Simulation summary

compound	symmetry	case	functional	remark	result
a-C:H with 36 at.% H (modeled as C96H54)	-	reaction C=C + HF → C(F)-CH of one molecule with one C=C bond, at one 1.32 Å bond picked as typical, with the attacked C bonded to 3 C, and the double bond's other C to 3 C at angles of 116° and 126° to the bond	rev-vdW-DF2 on r²SCAN+rVV10 geometries	the same calculation in r2SCAN+rVV10 missed its lab check on reaction energies; the glass is a bond-switching model	reaction energy (from the free gas and the empty glass, negative if favourable) 0.61 eV
amorphous In-Ga-Zn oxide (In:Ga:Zn = 3:1:2)	-	Ga atom (bonded to 5 O; 2.62 Å from the defect) at interstitial H (charge -1; as a hydroxyl; nearest metals Zn at 2.5 Å, Ga at 2.6 Å, Zn at 2.6 Å, Zn at 2.6 Å and In at 2.7 Å)	DFT (r2SCAN)	not checked against measurements; a learned potential made the glass; it may ionize in a larger cell; metals trap two of the electrons, and in HSE06 such forms are almost never as stable as charge +1; includes a lasting rearrangement of the glass; without the cell's charged background, about 0.2 eV higher per unit of positive charge; with the core hole its sign may differ	initial-state Ga 1s binding-energy shift (relative to its element's mean in the defect-free film) 0.01 eV; initial-state Ga 1s binding-energy shift (relative to the same atom without the defect) -0.35 eV
free-standing (111) slab of monoclinic (P21/c) Hf0.5Zr0.5O2 with 5 cation layers	-	Hf and Zr on alternate atomic planes, top and bottom surfaces each with 2 × (2 F in place of one O) per 49 Å² cell	r²SCAN+rVV10	not checked against measurements	surface stress along the cell's 7.29 Å edge (positive if tensile) 2.06 N/m; surface stress perpendicular to the cell's 7.29 Å edge (positive if tensile) 1.50 N/m; magnitude of the shear surface stress along the cell's 7.29 Å edge 0.07 N/m
cristobalite-like GeSe2	I-42d	fluorine atom occupying a selenium lattice site	hybrid DFT (HSE06)	a charge may not be stable; this method missed its lab check on levels	zero phonon line (electron capture at charge 0) 1.23 eV; relaxation energy (electron capture at charge 0) 0.64 eV; mean phonon energy (electron capture at charge 0) 25 meV; lower bound on the Huang Rhys factor (electron capture at charge 0) 25.3; classical barrier to nonradiative capture (electron capture at charge 0) 0.14 eV; emission peak if radiative (electron capture at charge 0) 0.60 eV
non-crystalline In–Ga–Zn oxide with [In]:[Ga]:[Zn] = 2:2:1	-	O atom (bonded to 1 In and 2 Ga; 3.74 Å from the defect) at interstitial H (charge -1; as H on metal; nearest metals Ga at 1.8 Å, In at 2.0 Å, In at 2.7 Å, In at 3.0 Å and Ga at 3.0 Å)	DFT (r2SCAN)	such values missed their lab check; a learned potential made the glass; usually not the lowest form at this charge	quadrupole coupling C_Q of ¹⁷O 5.70 MHz; field-gradient asymmetry η 0.81
gas-phase reaction BH2OC(CH3)(CHC(CH3)(O)) → BHOC(CH3)(CHC(CH3)(O)) + H	-	-	a collision-limit estimate on CCSD(T)//PBE0-D3(BJ) with Lindemann falloff	not checked against measurements	log10 of an upper bound on the rate constant in s⁻¹ (300 °C, in 100 Pa of N2) -5.6
gaseous SiH2FBr	-	name: bromofluorosilane	PBE0-D3(BJ)//ωB97X-D3(BJ)	-	vertical ionization energy 11.04 eV; adiabatic ionization energy 10.77 eV
BAs	F-43m	four-layer hexagonal inclusion on (111), for the pair of bounding faces	LDA on r²SCAN geometries	-	step in an electron's potential energy across the fault (going towards the cation face) -0.128 eV
Mo2Ni6P3	Pmmn	a < c < b	DFT (r2SCAN)	-	lattice constant a 3.490 Å; lattice constant b 12.839 Å; lattice constant c 5.648 Å
gas-phase dissociative electron attachment e⁻ + MoCp2(NH2)2 → MoCp2(NH2) + NH2⁻	-	-	ωB97M-V//ωB97X-D3(BJ)	not checked against measurements	thermochemical threshold energy at 0 K 1.31 eV
rhombohedral GeTe	-	bismuth atom occupying a tellurium lattice site, under the most favourable growth conditions for the dopant, Δμ_Bi = -0.68 eV and Δμ_Te = -0.08 eV relative to the elemental phases	r²SCAN+rVV10 with HSE06 band edges + a hydrogenic model with r²SCAN's band mass	not checked against measurements	formation energy with Fermi level at valence band top (charge 0) 1.61 eV
the aqueous cleavage of the Si-N bond of Si(NHSiH3)(OSiH3)(OH)-NHSiH3 (a cluster model of silicon oxynitride) by water	-	3 further explicit waters, in pure water, associative path	PBE0-D3(BJ)/SMD//B3LYP-D4	this method missed its lab check	Gibbs energy of the reactant complex relative to the separated reactants (25 °C) 12.9 kJ/mol; Gibbs energy of the first intermediate relative to the separated reactants (adduct, 25 °C) 79.6 kJ/mol; Gibbs energy of the second intermediate relative to the separated reactants (adduct, 25 °C) 29.1 kJ/mol; Gibbs energy of the product complex relative to the separated reactants (25 °C) -15.6 kJ/mol
the aqueous cleavage of the In-P bond of InCl2(H2O)-PH2 (a cluster model of InP) by water	-	3 further explicit waters, in pure water, hydrolysis	ωB97M-V/SMD//B3LYP-D4	this method missed its lab check; the change with temperature is unreliable; the metal has fewer neighbors than in many solids, so may react far more easily than its film; the metal may hold too few waters; ωB97M-V's barriers on metals are below measured ones	Gibbs energy barrier at 80 °C (largest rise from the reactants or any minimum reached first) 95.8 kJ/mol; log10 of the Eyring rate per bond in s⁻¹ (80 °C, in pure water) -1.3; Gibbs energy barrier at 160 °C (largest rise from the reactants or any minimum reached first) 110.3 kJ/mol; log10 of the Eyring rate per bond in s⁻¹ (160 °C, in pure water) -0.3
reaction MoCp2* → Mo(cyclo[CCHCHCHCH])(Cp)* + H* on Mo(321)	-	-	harmonic transition-state theory on rev-vdW-DF2	this method missed its lab check on barriers	log10 of the forward rate constant in s⁻¹ (200 °C) 9.6; log10 of the forward rate constant in s⁻¹ (300 °C) 10.3; log10 of the forward rate constant in s⁻¹ (400 °C) 10.9; log10 of the backward rate constant in s⁻¹ (300 °C, per site at unit coverages) 4.4
low-density amorphous structure of InGaZnO4 at 5.24 grams per cubic centimetre	-	O atom (bonded to 3 In and 1 Ga; to 2 In and 1 Ga without the defect; 3.19 Å from the defect) at an O vacancy holding one H (charge +1; as H on metal; the missing O was bonded to 1 In, 1 Ga and 1 Zn; nearest metals Zn at 1.8 Å, In at 2.0 Å, Ga at 2.8 Å, Zn at 3.0 Å and Zn at 3.3 Å)	HSE06 on r²SCAN geometries	such values missed their lab check; a learned potential made the glass; the structure isn't a minimum in HSE06	quadrupole coupling C_Q of ¹⁷O 2.75 MHz
the gas-phase ion-pair formation e⁻ + SrH2 → SrH⁺ + H⁻ + e⁻	-	-	B2GP-PLYP-D3(BJ)//ωB97X-D3(BJ)	not checked against measurements	thermochemical threshold energy at 0 K 7.03 eV
beta-Ga2O3	-	yttrium atom occupying a gallium lattice site, neutral defect on the octahedrally coordinated Ga site, orientation-averaged	r²SCAN + T-matrix and Boltzmann transport	this method missed its lab check	lattice thermal conductivity at 300 K (1e17 defects/cm³) 18.7 W/(m K); lattice thermal conductivity at 300 K (1e18 defects/cm³) 18.7 W/(m K); lattice thermal conductivity at 300 K (1e19 defects/cm³) 18.1 W/(m K); lattice thermal conductivity at 300 K (1e20 defects/cm³) 15.2 W/(m K); lattice thermal conductivity at 300 K (1e21 defects/cm³) 9.02 W/(m K)
KRh2P2	I4/mmm	r²SCAN geometry	DFT (PBEsol)	-	ballistic conductance per area (across the (001) plane) 0.0846 ×10¹⁵ S/m²; ballistic conductance per area (across the (100) plane) 0.393 ×10¹⁵ S/m²; ballistic conductance per area (across the (110) plane) 0.386 ×10¹⁵ S/m²; ballistic conductance per area (across the (101) plane) 0.378 ×10¹⁵ S/m²; ballistic conductance per area (across the (111) plane) 0.379 ×10¹⁵ S/m²
substitutional N on the O site in amorphous Ga-Zn-O (Ga:Zn = 2:1)	-	at the oxygen site bound to gallium at 1.85 and 2.03 Å and to zinc at 2.12 and 2.15 Å prior to defect formation	HISS	a learned potential made the glass; not checked against measurements, and a related check on crystals missed; a single hole may be bound too weakly; one site in one model; includes a lasting rearrangement of the glass	transition level below conduction band (+1/0) 1.62 eV; transition level above valence band (+1/0) 2.18 eV
the gas-phase reaction ZnH(CF3) → ZnH + CF3	-	-	PBE0-D3(BJ)	the same calculation in ωB97M-V missed its lab check	bond dissociation enthalpy at 298 K 287.3 kJ/mol; reaction entropy at 298 K and 1 bar 155 J/(mol K)
gas-phase ion-pair dissociation e⁻ + SiHCl2Br → SiHClBr⁺ + Cl⁻ + e⁻	-	-	ωB97M-V//ωB97X-D3(BJ)	not checked against measurements	thermochemical threshold energy at 0 K 8.76 eV
MeNH2 adsorbed on bare anatase TiO2(101)	-	adsorbed without dissociation, 0.86/nm²	r²SCAN+rVV10	-	net Bader charge on the adsorbate 0.12 e; vacuum level shift on adsorption -0.81 eV
a 5-atom Co cluster on bare TiN(111), ending in Ti	-	lowest form found, unreacted with the surface	DFT (PBEsol)	the same calculation in r2SCAN+rVV10 missed its lab check; includes a change of the slab's own moment; the program warned about an electronic state; the slab's magnetism may be an artefact	binding energy per atom against isolated adatoms (positive if bound) 0.26 eV; energy to detach one atom as an isolated adatom 0.63 eV
3C-SiC	F-43m	titanium atom occupying a carbon lattice site	DD-RSH-CAM	-	distance from the Ti atom to its nearest neighbour, C (charge +3) 2.03 Å; displacement of the Ti atom from the lattice site (charge +3) 1.48 Å; distance from the Ti atom to its nearest neighbour, C (charge +2) 2.06 Å; displacement of the Ti atom from the lattice site (charge +2) 1.43 Å; distance from the Ti atom to its nearest neighbour, C (charge +1) 2.05 Å; displacement of the Ti atom from the lattice site (charge +1) 1.43 Å